We ran DFT (PBEsol) on LiScS2 (R-3m) and found that its ΔE$_{f}$ is -1.85 eV per atom.

We ran optB88-vdW on Cd$_{5}$Sn (R32, rhombohedral) (remark: doubtful: it includes the strain energy of another functional's geometry) and found that its ΔE$_{f}$ is 0.04 eV per atom.

When Sc$_{5}$Ga$_{2}$N$_{7}$ (R-3m, rhombohedral) is calculated with PET-OMat-S (machine-learned potential), the ΔE$_{f}$ is -1.40 eV per atom.

We ran r2SCAN meta-GGA on In3Ga3Al2Sb8 (P3m1) (remark: doubtful: it includes the strain energy of another functional's geometry) and found that its ΔE$_{f}$ is -0.20 eV per atom.